DFT results

When an N atom (bonded to 2 C and Si, and to Al of the surface) of intact adsorbed SiH3(NiPr2) on clean (101̄0)-oriented AlN surface (adsorbate coverage of 1.08 per nm²) is calculated with HSE06 ΔSCF on r2SCAN+rVV10 geometries (remark: its lab check passed, but had no case like this; at best metastable, as a reacted form is lower), the BE(N 1s) relative to E_vac of the surface prior to adsorption (single-line experimental calibration) is 404.89 eV and the ΔBE(N 1s) vs. the substrate peak is 3.77 eV.
When a surface N atom (bonded to 2 Si, and to Si of the adsorbate; 0.2 Å below the adsorbate-free surface's top heavy atom) beside the adsorbed product of the step SiCl3* → SiCl2* + Cl* (earlier: Si2Cl6 dissociates at its bond to SiCl3; SiCl3 = trichlorosilyl) on clean (0001) surface of β-Si₃N₄ (adsorbate coverage of 0.67 per nm²) is calculated with PBEsol ΔSCF on r2SCAN+rVV10 geometries (remark: its lab check passed, but had no case like this; the surface is metastable, as it has a lower form; the product may have lower forms), the BE(N 1s) relative to E_vac of the surface prior to adsorption (single-line experimental calibration) is 403.65 eV and the ΔBE(N 1s) vs. the substrate peak is 0.84 eV.